Computed values

| Compound | Space group | Theory | Result |
|---|---|---|---|
| CeU2O6 | Immm | r2SCAN+U | magnitude of the Ce spin magnetic moment with spin-orbit coupling 0.46 μ_B; magnitude of the U spin magnetic moment with spin-orbit coupling 1.44 μ_B; total spin mag. moment incl. SO coupling 3.78 μB per formula unit |
| WNi3Pd2 | Cmmm | r²SCAN | mean atomic volume 12.8 Å³/atom |
| Sc4Ni2C5 | Pmm2 | r²SCAN | compression modulus 165 GPa |
| Ba3Sr2Au4Zn2 | P-3m1 | r2SCAN+rVV10 | daylight transmittance of a 10 nm film 49 %; hyperbolic spectral bandwidth Δ(ħω) 0.00 eV; mean interband ε″ (800–2500 nm) 33 |
| Zn(NH3)CO3 | Pna21 | r2SCAN+rVV10 | EFG tensor eigenvalue Vzz for N -4.22 ×10²¹ V/m²; asymmetry parameter of the electric field gradient at N 0.04; magnitude of the N quadrupole coupling constant 2.08 MHz; highest NQR transition frequency for N 1.58 MHz |
| AgMnBrCl6 | C2 | r2SCAN+U+rVV10 shifted to the HSE06 gap | refractive index in the long-wavelength limit 2.26; high-frequency relative permittivity 5.10; index of refraction n for 589 nm light 2.37; long-wavelength Δn 0.434; Δn at 589 nm 0.347; direct absorption edge (α = 1 μm⁻¹) 1.17 eV |
| MgTi2O4 | I41/a | r2SCAN+U shifted to the HSE06 gap | refractive index in the long-wavelength limit 2.09; high-frequency relative permittivity 4.36; index of refraction n for 589 nm light 2.28; long-wavelength Δn 0.015; Δn at 589 nm 0.081; direct absorption edge (α = 1 μm⁻¹) 2.47 eV |
| Ti2GaN | R3m | r²SCAN | calculated energy gap 0.00 eV |